Calculated properties

r2SCAN+U run on hexagonal SrFe₃Cr₉O₁₉ (P6₃/mmc) finished: n-type DOS effective mass = 5.3 m_e, effective density of states in the conduction band at room temperature = 3.1e+20 cm^-3, energy difference from the first conduction band to the next with the same spin = 0.00 eV, energy distance to the bottom of the conduction band of opposite spin = 1.69 eV, hole effective mass = 13 m_e, density of states effective mass of holes = 5.1 m_e
r2SCAN+rVV10 run on rhombohedral KTl₂InBr₆ (R3̄) finished: n-type DOS effective mass = 2.7 m_e, effective density of states in the conduction band at room temperature = 1.1e+20 cm^-3, energy distance from the lowest conduction band to the next = 1.53 eV, hole effective mass = 2.2 m_e, density of states effective mass of holes = 2.8 m_e, valence-band effective DOS at room temperature = 1.2e+20 cm^-3
r2SCAN run on tetragonal Zn₃Ga₂Cr₁₂S₂₄ (I4̄m2) finished: n-type DOS effective mass = 0.30 m_e, effective density of states in the conduction band at room temperature = 4.1e+18 cm^-3, energy difference from the first conduction band to the next with the same spin = 0.41 eV, energy distance to the bottom of the conduction band of opposite spin = 0.33 eV, hole effective mass = 5.1 m_e, density of states effective mass of holes = 5.4 m_e
r2SCAN+rVV10 run on triclinic C₁₂H₉Cl₄NO₂ (P1̄) finished: n-type DOS effective mass = 9.2 m_e, effective density of states in the conduction band at room temperature = 7e+20 cm^-3, energy distance from the lowest conduction band to the next = 0.06 eV, hole effective mass = 4.4 m_e, density of states effective mass of holes = 4.4 m_e, valence-band effective DOS at room temperature = 2.3e+20 cm^-3
r2SCAN+rVV10 run on K3HSe (Pm-3m) finished: n-type DOS effective mass = 0.48 m_e, effective density of states in the conduction band at room temperature = 8.3e+18 cm^-3, energy distance from the lowest conduction band to the next = 0.62 eV, hole effective mass = 1.8 m_e, density of states effective mass of holes = 4.8 m_e, valence-band effective DOS at room temperature = 2.6e+20 cm^-3
r2SCAN run on AgAl2O2(PO4) (C2/c) finished: n-type DOS effective mass = 0.52 m_e, effective density of states in the conduction band at room temperature = 9.5e+18 cm^-3, energy distance from the lowest conduction band to the next = 2.25 eV, hole effective mass = 7.8 m_e, density of states effective mass of holes = 7.2 m_e, valence-band effective DOS at room temperature = 4.8e+20 cm^-3
r2SCAN+rVV10 run on monoclinic CsCl₅ (C2/m) finished: n-type DOS effective mass = 3.6 m_e, effective density of states in the conduction band at room temperature = 1.7e+20 cm^-3, energy distance from the lowest conduction band to the next = 0.44 eV, hole effective mass = 2.1 m_e, density of states effective mass of holes = 3.9 m_e, valence-band effective DOS at room temperature = 2e+20 cm^-3
r2SCAN+rVV10 run on orthorhombic Ca₂SnSe₄ (Pbam) finished: n-type DOS effective mass = 0.30 m_e, effective density of states in the conduction band at room temperature = 4e+18 cm^-3, energy distance from the lowest conduction band to the next = 1.71 eV, hole effective mass = 1.0 m_e, density of states effective mass of holes = 3.6 m_e, valence-band effective DOS at room temperature = 1.7e+20 cm^-3
r2SCAN run on tetragonal ThMnPN (P4/nmm) finished: n-type DOS effective mass = 4.0 m_e, effective density of states in the conduction band at room temperature = 2e+20 cm^-3, energy difference from the first conduction band to the next with the same spin = 0.00 eV, hole effective mass = 1.3 m_e, density of states effective mass of holes = 2.2 m_e, valence-band effective DOS at room temperature = 8e+19 cm^-3
r2SCAN run on monoclinic CrCmOS₂ (C2/m) finished: n-type DOS effective mass = 4.8 m_e, effective density of states in the conduction band at room temperature = 2.6e+20 cm^-3, energy difference from the first conduction band to the next with the same spin = 0.77 eV, hole effective mass = 0.51 m_e, density of states effective mass of holes = 0.94 m_e, valence-band effective DOS at room temperature = 2.3e+19 cm^-3
r2SCAN+rVV10 run on monoclinic MgBr₂·4H₂O (P2₁/c) finished: n-type DOS effective mass = 0.39 m_e, effective density of states in the conduction band at room temperature = 6e+18 cm^-3, energy distance from the lowest conduction band to the next = 2.28 eV, hole effective mass = 2.3 m_e, density of states effective mass of holes = 3.3 m_e, valence-band effective DOS at room temperature = 1.5e+20 cm^-3
r2SCAN run on monoclinic Rb₂CdP₂O₇ (P2₁/c) finished: n-type DOS effective mass = 0.55 m_e, effective density of states in the conduction band at room temperature = 1e+19 cm^-3, energy distance from the lowest conduction band to the next = 0.23 eV, hole effective mass = 16 m_e, density of states effective mass of holes = 14 m_e, valence-band effective DOS at room temperature = 1.3e+21 cm^-3